rhombohedral VTi7Mg4O16 (space group R-3m), wavelength: 633, thickness: 10
functional: r²SCAN
average C_abs/V of a small sphere in water (λ = 700–1350 nm): 12.5 μm² per μm³
mean interband contribution to Im ε between 800 and 2500 nm: 8.7